DFT results

At the AMSET without the carriers' screening of phonons (r2SCAN's bands fitted to HSE06's, with spin-orbit coupling) level, MgCdZn2Sb4 [P2_1, monoclinic] (temperature: 900, bands: hse06, carriers: holes, doping: 19) shows a S (AMSET, p = 10¹⁹ cm⁻³, T = 900 K) of 349 uV/K, a maximum p-type power factor at 900 K from AMSET of 31.9 μW/(cm K²), a p-type PF_max (AMSET, best axis, 900 K) of 41.2 μW/(cm K²), a p-type power factor anisotropy at 900 K (AMSET, best-axis peak over worst-axis value at the same doping) of 1.8 and a peak p-type ZT at 900 K with an assumed lattice thermal conductivity of 1.41. According to AMSET without the carriers' screening of phonons (r2SCAN's bands fitted to HSE06's, with spin-orbit coupling), BaAgSb [P6_3/mmc, hexagonal] (temperature: 900, bands: hse06, carriers: holes, doping: 19) has a S (AMSET, p = 10¹⁹ cm⁻³, T = 900 K) of 192 uV/K, a maximum p-type power factor at 900 K from AMSET of 9.8 μW/(cm K²), a p-type PF_max (AMSET, best axis, 900 K) of 13.4 μW/(cm K²), a p-type power factor anisotropy at 900 K (AMSET, best-axis peak over worst-axis value at the same doping) of 5.0 and a peak p-type ZT at 900 K with an assumed lattice thermal conductivity of 0.41. At the AMSET without the carriers' screening of phonons (r2SCAN's bands fitted to HSE06's, with spin-orbit coupling) level, cubic antiperovskite Sr3BiN (temperature: 900, bands: hse06, carriers: holes, doping: 19) shows a S (AMSET, p = 10¹⁹ cm⁻³, T = 900 K) of 278 uV/K, a maximum p-type power factor at 900 K from AMSET of 5.1 μW/(cm K²), a p-type PF_max (AMSET, best axis, 900 K) of 5.1 μW/(cm K²), a p-type power factor anisotropy at 900 K (AMSET, best-axis peak over worst-axis value at the same doping) of 1.0 and a peak p-type ZT at 900 K with an assumed lattice thermal conductivity of 0.36. According to AMSET without the carriers' screening of phonons (r2SCAN's bands fitted to HSE06's, with spin-orbit coupling), Ga2GeS [I-42d] (temperature: 900, bands: hse06, carriers: holes, doping: 19) has a S (AMSET, p = 10¹⁹ cm⁻³, T = 900 K) of 576 uV/K, a maximum p-type power factor at 900 K from AMSET of 48.2 μW/(cm K²), a p-type PF_max (AMSET, best axis, 900 K) of 53.3 μW/(cm K²), a p-type power factor anisotropy at 900 K (AMSET, best-axis peak over worst-axis value at the same doping) of 1.2 and a peak p-type ZT at 900 K with an assumed lattice thermal conductivity of 1.99.